Relaxed structures from a DFT study of interstitial Na at the perfect basal screw dislocation in ZnO (P63mc)

They can include metastable forms and reference structures, such as a clean host or a free molecule. Learned potentials proposed many of the starting structures, and made any amorphous part.

The defect in the dipole's cell (NaO288Zn288, charge +1), relaxed in r2SCAN:
577
Lattice="16.8602 -15.5683 1.6174 16.7856 15.5684 -1.618 0 0 12.941" pbc="T T T"
O 23.575 7.449 -0.665
Zn 10.489 8.092 -0.653
O 12.355 7.473 -0.467
Zn 21.72 8.116 -0.484
O 21.722 10.082 -0.467
Zn 12.364 10.677 -0.48
O 21.71 4.81 -0.366
Zn 12.359 5.498 -0.396
O 17.977 7.476 -0.384
Zn 16.102 8.098 -0.381
O 16.11 10.071 -0.387
Zn 17.974 10.704 -0.384
O 16.105 4.872 -0.303
Zn 17.96 5.506 -0.302
O 17.972 12.675 -0.303
Zn 16.102 13.291 -0.297
O 12.334 2.277 -0.182
O 17.97 2.281 -0.125
Zn 16.089 2.901 -0.122
O 16.126 -0.307 0.132
Zn 17.987 0.308 0.124
O 21.745 -0.282 0.163
Zn 12.375 0.317 0.196
O 3.935 2.295 0.207
Zn 30.136 2.902 0.17
O 17.99 -2.897 0.313
Zn 16.117 -2.282 0.299
Zn 23.592 0.355 0.325
O 12.379 -2.911 0.385
Zn 21.745 -2.274 0.391
O 10.532 -0.301 0.414
O 26.435 2.202 0.355
Zn 7.712 2.874 0.459
O 23.612 -2.857 0.609
Zn 10.524 -2.263 0.582
O 7.714 4.852 0.587
Zn 26.376 5.47 0.626
O 10.52 -5.508 0.681
Zn 23.621 -4.848 0.653
O 27.355 -5.495 0.942
Zn 24.525 8.115 0.94
Zn 6.796 -4.842 0.967
O 6.789 -2.87 1.01
Zn 27.368 -2.293 1.038
Zn 9.548 5.482 1.005
O 9.546 7.463 0.964
O 24.549 4.81 1.094
O 20.778 7.5 1.139
O 13.305 10.065 1.137
Zn 20.779 10.715 1.149
O 29.223 -2.916 1.236
Zn 4.927 -2.259 1.222
O 27.377 -0.326 1.211
Zn 24.816 2.72 1.243
O 13.303 4.875 1.221
Zn 20.711 5.562 1.247
O 15.169 7.473 1.236
Zn 13.298 8.09 1.151
Zn 18.895 8.12 1.233
O 18.914 10.086 1.236
Zn 15.17 10.691 1.232
Zn 6.781 0.363 1.288
O 9.485 2.25 1.253
Na 22.676 3.761 1.294
O 18.896 4.882 1.325
Zn 15.165 5.499 1.316
O 15.168 12.664 1.319
Zn 18.906 13.303 1.317
O 4.938 -0.289 1.432
Zn 29.228 0.293 1.421
O 20.817 2.329 1.413
Zn 13.282 2.907 1.435
O 32.969 -0.306 1.487
Zn 1.189 0.327 1.493
O 15.15 2.281 1.492
Zn 18.913 2.909 1.486
O 15.208 -13.287 1.742
O 18.955 -0.288 1.742
Zn 15.182 0.311 1.748
Zn 18.938 -12.645 1.75
O 13.324 -0.31 1.817
Zn 20.811 0.342 1.784
O 29.223 2.256 1.806
Zn 4.878 2.926 1.827
O 18.948 -10.672 1.917
Zn 15.21 -10.066 1.92
O 15.184 -2.901 1.919
Zn 18.933 -2.271 1.919
O 13.342 -10.701 2.014
Zn 20.814 -10.048 2.001
O 15.193 -8.093 2
Zn 18.943 -7.462 2.004
O 18.947 -5.483 2
Zn 15.191 -4.875 2.004
O 20.806 -2.877 2.014
Zn 13.315 -2.28 2
O 24.612 -0.243 1.988
Zn 9.545 0.34 2.021
Zn 27.418 2.904 2.01
O 20.812 -8.072 2.1
Zn 13.328 -7.472 2.085
O 13.325 -5.501 2.102
Zn 20.812 -4.863 2.086
O 6.709 2.261 2.05
O 9.57 -2.887 2.205
Zn 24.57 -2.237 2.217
O 27.349 4.855 2.237
Zn 6.762 5.486 2.208
O 9.577 -8.124 2.278
Zn 24.554 -7.469 2.294
O 24.557 -5.484 2.27
Zn 9.588 -4.858 2.295
O 7.731 -5.487 2.585
Zn 26.413 -4.867 2.563
Zn 7.741 -2.237 2.635
O 10.505 4.861 2.622
O 23.58 7.515 2.576
Zn 10.489 8.091 2.58
O 26.394 -2.883 2.652
O 3.988 -2.883 2.838
Zn 26.396 0.311 2.832
O 23.503 2.288 2.83
Zn 12.359 5.497 2.838
Zn 23.66 5.602 2.783
O 12.355 7.473 2.767
Zn 21.708 8.131 2.765
O 16.11 10.073 2.849
O 21.719 10.095 2.769
Zn 12.361 10.683 2.755
Zn 30.161 -2.29 2.857
O 7.789 -0.268 2.865
Zn 10.48 2.9 2.87
O 16.102 4.875 2.935
O 21.738 4.874 2.875
Zn 17.957 5.51 2.948
O 17.976 7.48 2.851
Zn 16.1 8.1 2.855
Zn 17.974 10.706 2.857
O 17.972 12.677 2.933
Zn 16.102 13.292 2.939
O 30.168 -0.319 3.039
O 12.334 2.278 3.048
O 2.13 -0.295 3.109
Zn 3.992 0.345 3.057
Zn 32.031 0.312 3.107
O 17.968 2.286 3.098
Zn 16.089 2.903 3.106
Zn 21.598 2.82 3.228
O 18.005 -13.276 3.368
Zn 16.142 -12.658 3.362
O 16.134 -0.304 3.364
O 21.751 -0.268 3.425
Zn 12.377 0.318 3.43
Zn 17.996 0.314 3.36
O 3.936 2.295 3.442
Zn 30.146 2.905 3.433
O 16.143 -10.687 3.539
Zn 18.01 -10.055 3.534
O 17.993 -2.895 3.532
Zn 16.121 -2.28 3.533
O 21.754 -10.669 3.618
Zn 12.422 -10.063 3.634
O 18.003 -8.08 3.622
Zn 16.133 -7.468 3.616
O 16.132 -5.493 3.622
Zn 17.999 -4.873 3.614
O 12.379 -2.91 3.62
Zn 21.745 -2.263 3.628
O 10.533 -0.299 3.648
Zn 23.605 0.351 3.578
O 26.296 2.255 3.552
O 12.385 -8.095 3.705
Zn 21.758 -7.461 3.716
O 21.759 -5.478 3.702
Zn 12.386 -4.881 3.718
Zn 7.711 2.873 3.693
O 23.609 -2.859 3.839
Zn 10.526 -2.261 3.818
O 7.713 4.851 3.821
O 23.614 -8.101 3.912
Zn 10.524 -7.476 3.894
O 10.521 -5.503 3.916
Zn 23.619 -4.848 3.886
Zn 26.411 5.477 3.865
O 27.356 -5.497 4.175
Zn 6.797 -4.842 4.205
O 6.789 -2.869 4.246
Zn 9.548 5.481 4.239
O 9.547 7.461 4.199
Zn 24.533 8.131 4.212
Zn 27.362 -2.273 4.272
O 24.569 4.844 4.325
O 27.367 -0.3 4.442
Zn 24.537 2.867 4.426
O 20.777 7.484 4.374
Zn 13.296 8.092 4.385
O 13.303 10.067 4.37
Zn 20.777 10.713 4.391
O 29.215 -2.909 4.471
Zn 4.927 -2.26 4.46
Zn 6.78 0.363 4.524
O 9.484 2.25 4.486
O 13.3 4.874 4.456
Zn 20.772 5.519 4.483
O 15.166 7.474 4.472
Zn 18.905 8.109 4.472
O 18.914 10.08 4.472
Zn 15.168 10.692 4.467
O 18.912 4.883 4.559
Zn 15.161 5.501 4.552
O 15.165 12.666 4.554
Zn 18.907 13.304 4.553
O 4.938 -0.289 4.668
O 32.969 -0.305 4.724
Zn 1.189 0.327 4.729
Zn 29.221 0.308 4.656
O 15.147 2.282 4.72
Zn 13.279 2.907 4.667
O 20.676 2.239 4.762
Zn 18.825 2.92 4.751
O 15.212 -13.289 4.985
Zn 18.939 -12.646 4.987
O 18.923 -0.32 4.984
Zn 15.184 0.312 4.98
O 29.157 2.272 5.029
O 15.185 -2.903 5.15
O 13.325 -0.31 5.051
Zn 20.785 0.272 5.066
Zn 4.879 2.926 5.062
O 18.947 -10.673 5.152
Zn 15.214 -10.065 5.158
Zn 20.813 -10.05 5.235
O 15.194 -8.092 5.235
Zn 18.942 -7.462 5.238
O 18.943 -5.483 5.234
Zn 15.191 -4.877 5.238
O 20.803 -2.885 5.245
Zn 13.316 -2.28 5.235
Zn 18.923 -2.295 5.156
O 24.617 -0.272 5.222
Zn 27.306 2.884 5.207
O 13.346 -10.697 5.254
O 20.81 -8.074 5.333
Zn 13.329 -7.474 5.325
O 13.325 -5.502 5.338
Zn 20.812 -4.87 5.318
Zn 9.544 0.339 5.255
O 6.709 2.261 5.286
O 9.57 -2.885 5.44
Zn 6.763 5.483 5.443
O 9.578 -8.118 5.511
Zn 24.555 -7.472 5.527
O 24.559 -5.488 5.501
Zn 9.592 -4.855 5.532
Zn 24.569 -2.255 5.454
O 27.341 4.841 5.478
O 7.733 -5.475 5.827
Zn 26.415 -4.868 5.796
O 23.575 7.456 5.8
Zn 10.489 8.089 5.815
O 26.399 -2.887 5.884
Zn 7.741 -2.239 5.871
O 10.503 4.861 5.857
Zn 23.585 5.483 5.928
O 12.355 7.473 6.002
Zn 21.718 8.108 5.995
O 21.721 10.08 6.004
Zn 12.361 10.683 5.989
O 3.988 -2.884 6.075
Zn 30.159 -2.284 6.09
O 7.788 -0.268 6.101
Zn 26.379 0.319 6.073
O 23.523 2.248 6.056
Zn 10.476 2.9 6.104
O 21.717 4.881 6.097
Zn 12.357 5.498 6.073
O 17.973 7.479 6.087
Zn 16.1 8.1 6.09
O 16.108 10.073 6.083
Zn 17.973 10.703 6.091
O 16.103 4.878 6.169
Zn 17.964 5.51 6.179
O 17.972 12.675 6.168
Zn 16.102 13.292 6.173
O 2.131 -0.295 6.344
O 30.163 -0.311 6.269
Zn 3.993 0.346 6.293
Zn 32.027 0.315 6.341
O 12.33 2.277 6.281
Zn 21.7 2.916 6.309
O 17.919 2.272 6.356
Zn 16.058 2.908 6.351
O 18.006 -13.276 6.606
Zn 16.144 -12.657 6.604
O 16.119 -0.313 6.603
Zn 17.981 0.304 6.601
O 21.766 -0.319 6.668
Zn 12.374 0.317 6.663
O 3.937 2.295 6.679
Zn 30.111 2.901 6.65
O 16.144 -10.686 6.777
Zn 18.011 -10.057 6.77
O 17.987 -2.903 6.775
Zn 16.116 -2.286 6.769
Zn 23.605 0.335 6.803
O 26.305 2.239 6.824
O 21.753 -10.669 6.853
Zn 12.411 -10.076 6.874
O 12.384 -8.104 6.94
O 18.002 -8.083 6.856
Zn 16.132 -7.471 6.853
Zn 21.758 -7.469 6.95
O 16.129 -5.497 6.858
O 21.759 -5.487 6.935
Zn 17.997 -4.88 6.852
O 12.378 -2.911 6.853
Zn 21.748 -2.298 6.868
O 10.53 -0.3 6.884
Zn 7.711 2.873 6.931
Zn 12.385 -4.882 6.954
O 23.616 -8.103 7.146
Zn 10.525 -7.48 7.134
Zn 23.622 -4.865 7.122
O 23.616 -2.881 7.078
Zn 10.525 -2.262 7.056
O 7.713 4.851 7.058
Zn 26.376 5.468 7.09
O 10.521 -5.507 7.151
O 27.357 -5.499 7.409
Zn 6.793 -4.841 7.448
O 9.549 7.459 7.435
Zn 24.515 8.094 7.424
O 6.788 -2.869 7.483
Zn 27.365 -2.276 7.505
O 24.541 4.825 7.529
Zn 9.548 5.479 7.476
Zn 24.543 2.848 7.65
O 20.776 7.481 7.61
Zn 13.296 8.092 7.62
O 13.303 10.067 7.605
Zn 20.779 10.704 7.624
O 29.219 -2.91 7.705
Zn 4.926 -2.26 7.697
O 27.37 -0.308 7.674
O 9.485 2.25 7.723
O 13.299 4.877 7.691
Zn 20.767 5.514 7.714
O 15.166 7.476 7.708
Zn 18.906 8.107 7.705
O 18.913 10.078 7.707
Zn 15.169 10.691 7.703
Zn 6.78 0.362 7.76
O 18.91 4.876 7.792
Zn 15.161 5.503 7.786
O 15.168 12.665 7.789
Zn 18.908 13.3 7.788
O 4.937 -0.29 7.904
Zn 29.219 0.308 7.891
O 20.727 2.26 7.876
Zn 13.261 2.909 7.905
O 32.969 -0.304 7.955
Zn 1.189 0.327 7.964
O 15.122 2.278 7.96
Zn 18.871 2.903 7.956
O 15.189 -13.284 8.214
Zn 18.941 -12.645 8.224
O 18.939 -0.316 8.216
Zn 15.171 0.309 8.214
O 13.314 -0.313 8.287
Zn 20.798 0.309 8.267
O 29.159 2.27 8.269
Zn 4.88 2.926 8.299
O 18.948 -10.672 8.389
Zn 15.207 -10.068 8.394
O 15.179 -2.908 8.386
Zn 18.928 -2.293 8.389
Zn 27.31 2.887 8.444
O 13.342 -10.702 8.491
Zn 20.815 -10.05 8.473
O 15.192 -8.095 8.471
Zn 18.941 -7.472 8.474
O 18.939 -5.495 8.469
Zn 15.188 -4.882 8.474
O 20.797 -2.91 8.48
Zn 13.312 -2.283 8.47
O 24.625 -0.28 8.454
Zn 9.544 0.339 8.491
O 6.709 2.26 8.523
O 20.813 -8.074 8.571
Zn 13.326 -7.478 8.56
O 13.322 -5.506 8.573
Zn 20.808 -4.89 8.553
O 9.576 -8.125 8.745
O 24.561 -5.495 8.74
O 9.569 -2.893 8.675
Zn 24.576 -2.261 8.685
O 27.329 4.844 8.707
Zn 6.763 5.484 8.68
Zn 24.556 -7.479 8.763
Zn 9.584 -4.865 8.767
Zn 26.417 -4.875 9.03
O 23.574 7.446 9.038
O 7.729 -5.5 9.059
O 26.404 -2.895 9.117
Zn 7.742 -2.24 9.108
O 10.504 4.86 9.095
Zn 23.587 5.472 9.133
Zn 10.489 8.089 9.052
O 12.355 7.473 9.239
Zn 21.717 8.099 9.229
O 21.721 10.072 9.24
Zn 12.363 10.679 9.225
O 3.989 -2.892 9.31
Zn 30.161 -2.287 9.324
O 7.788 -0.27 9.336
Zn 26.385 0.323 9.299
O 23.53 2.242 9.304
Zn 10.475 2.9 9.344
O 21.715 4.878 9.332
Zn 12.358 5.498 9.31
O 17.975 7.475 9.322
Zn 16.103 8.098 9.325
O 16.11 10.071 9.319
Zn 17.975 10.7 9.326
Zn 21.7 2.913 9.438
O 16.104 4.879 9.403
Zn 17.967 5.505 9.407
O 17.973 12.673 9.403
Zn 16.103 13.291 9.408
O 30.168 -0.315 9.5
Zn 3.992 0.345 9.529
O 12.329 2.277 9.526
O 2.13 -0.297 9.579
Zn 32.031 0.314 9.575
O 17.912 2.269 9.552
Zn 16.053 2.908 9.572
O 18.001 -13.275 9.838
Zn 16.137 -12.658 9.83
O 16.112 -0.316 9.833
Zn 17.972 0.303 9.817
O 21.775 -0.34 9.868
Zn 12.372 0.316 9.902
O 3.935 2.294 9.913
Zn 30.125 2.904 9.876
O 16.142 -10.687 10.012
Zn 18.009 -10.057 10.007
O 17.984 -2.909 10.003
Zn 16.113 -2.288 10.002
Zn 23.609 0.327 10.026
O 21.754 -10.669 10.091
Zn 12.4 -10.076 10.106
O 18.001 -8.082 10.095
Zn 16.13 -7.473 10.089
O 16.126 -5.499 10.094
Zn 17.995 -4.886 10.084
O 12.378 -2.913 10.091
Zn 21.756 -2.319 10.086
O 10.53 -0.303 10.12
O 26.303 2.239 10.069
O 12.381 -8.104 10.176
Zn 21.759 -7.466 10.189
O 21.76 -5.482 10.176
Zn 12.383 -4.885 10.189
Zn 7.711 2.874 10.167
O 23.624 -2.88 10.315
Zn 10.524 -2.266 10.29
O 7.714 4.851 10.294
Zn 26.379 5.471 10.322
O 23.616 -8.102 10.385
Zn 10.519 -7.483 10.365
O 10.519 -5.509 10.387
Zn 23.626 -4.866 10.359
O 27.356 -5.499 10.647
Zn 24.516 8.097 10.649
Zn 6.794 -4.852 10.676
O 6.788 -2.878 10.717
Zn 27.368 -2.286 10.735
Zn 9.548 5.481 10.712
O 9.548 7.461 10.672
O 24.541 4.825 10.753
O 13.305 10.065 10.841
O 29.222 -2.914 10.94
Zn 4.928 -2.263 10.929
O 27.379 -0.316 10.897
Zn 24.536 2.848 10.898
O 13.301 4.874 10.927
O 15.168 7.473 10.943
O 20.78 7.468 10.851
Zn 13.297 8.09 10.856
Zn 18.91 8.103 10.938
O 18.916 10.074 10.943
Zn 15.17 10.69 10.938
Zn 20.779 10.707 10.855
Zn 6.779 0.362 10.995
O 20.65 2.175 10.959
O 9.483 2.25 10.961
O 18.913 4.873 11.028
Zn 15.163 5.499 11.022
Zn 20.779 5.501 10.957
O 15.169 12.664 11.024
Zn 18.908 13.302 11.022
O 4.938 -0.292 11.138
Zn 29.229 0.305 11.121
Zn 13.278 2.906 11.144
O 32.97 -0.306 11.191
Zn 1.19 0.326 11.199
O 15.146 2.281 11.204
Zn 18.818 2.908 11.16
O 15.198 -13.286 11.447
O 18.902 -0.335 11.442
Zn 20.766 0.21 11.446
Zn 18.938 -12.645 11.456
O 13.321 -0.311 11.523
Zn 15.179 0.31 11.451
O 29.185 2.266 11.498
Zn 4.878 2.927 11.533
O 18.948 -10.672 11.624
Zn 15.205 -10.067 11.628
O 15.184 -2.905 11.625
Zn 18.914 -2.311 11.622
Zn 27.344 2.897 11.645
O 13.337 -10.699 11.724
Zn 20.814 -10.047 11.708
O 15.191 -8.094 11.708
Zn 18.942 -7.462 11.711
O 18.942 -5.482 11.707
Zn 15.189 -4.88 11.711
O 20.8 -2.886 11.719
Zn 13.314 -2.282 11.705
O 24.618 -0.257 11.702
Zn 9.544 0.339 11.727
O 20.811 -8.071 11.808
Zn 13.324 -7.478 11.793
O 13.323 -5.505 11.809
Zn 20.811 -4.873 11.792
O 6.708 2.26 11.757
O 9.569 -2.893 11.911
Zn 24.572 -2.247 11.923
O 27.325 4.848 11.944
Zn 6.762 5.486 11.915
O 9.576 -8.123 11.983
Zn 24.556 -7.473 12.002
O 24.56 -5.489 11.981
Zn 9.584 -4.866 12.002
O 7.728 -5.501 12.294
Zn 26.416 -4.869 12.267
Zn 7.741 -2.24 12.339
O 10.505 4.861 12.329
Zn 23.614 5.494 12.341
O 26.4 -2.886 12.353
O 3.989 -2.889 12.544
Zn 26.412 0.284 12.527
Zn 21.561 2.729 12.49
Zn 30.162 -2.289 12.56
O 7.788 -0.27 12.57
O 23.528 2.309 12.609
Zn 10.48 2.9 12.578
O 30.168 -0.317 12.737
O 2.131 -0.296 12.814
Zn 3.992 0.346 12.763
Zn 32.031 0.313 12.811
O 18.004 -13.276 13.072
Zn 16.141 -12.657 13.063
O 16.143 -10.686 13.244
Zn 18.009 -10.055 13.241
O 21.754 -10.669 13.325
Zn 12.401 -10.074 13.342
O 18.002 -8.079 13.329
Zn 16.131 -7.47 13.323
O 16.13 -5.494 13.33
Zn 17.998 -4.876 13.326
O 12.382 -8.102 13.412
Zn 21.758 -7.46 13.424
O 21.76 -5.475 13.411
Zn 12.384 -4.882 13.424
O 23.614 -8.1 13.62
Zn 10.521 -7.482 13.6
